With HSE06 hybrid DFT, we obtain for a regular silicon-silicon bond near the interface of SiO2 with (001) silicon (structural model 3) (Δz = 1.5 Å into Si from interface 1, bonded to 1 O, 3 Si) (remark: one site in one model; one charge is only metastable; this method missed its lab check) a defect level (+2/0) above E_V of silicon of -0.69 eV, a depth of the (+2/0) transition level below the Si conduction band edge of 1.82 eV, an E(+2/0) − E_V, with E_V of amorphous SiO2 of 2.73 eV and an E_C − E_t (+2/0, a-SiO2) of 4.74 eV. With r²SCAN+rVV10, we obtain for polar orthorhombic (Pca21) HfO2 with uncompensated vacancies on 3.12% of the O sites ((001) film at 0% biaxial strain, Hf32O62 cell, uniform polarization reversal through the tetragonal structure) (remark: not checked against measurements) a ferroelectric switching barrier of 82.9 meV per formula unit, an energy of the polarization-reversed state with respect to the starting state, for a fixed dopant arrangement of 0.0 meV per formula unit and a spontaneous polarization P_s (half the switched charge along c) of 55.2 μC cm⁻². With CCSD(T)//ωB97X-D3(BJ), we obtain for dissociative ionization of gaseous Bi(SiH3)3 to Bi(SiH3)2⁺ + SiH3 + 2e⁻ by electron impact (remark: not checked against measurements) a thermochemical threshold at 0 K of 9.65 eV. Calculations on a monolayer of SnSe isostructural with SnS (in a form with the polar displacement turned along the zigzag axis, on the polar form's lattice) with r²SCAN+rVV10 (remark: not checked against measurements) yield an E − E_polar of 70.18 meV per 4-atom cell.